Computed values

- single Al atom adsorbed on Au(111) at a biaxial strain of −1.5%: transition-state theory on PBEsol with r²SCAN+rVV10's prefactor (remark: not checked against measurements) hop frequency per pathway in the easiest direction at 25 °C 4.4e+10 s⁻¹, hop frequency per pathway in the easiest direction at 100 °C 1.1e+11 s⁻¹
- breakdown of CH3CH already adsorbed on Hf/N-terminated HfN(100) into CH3* and CH*: RPBE//rev-vdW-DF2 E_a from the adsorbed reactant 2.01 eV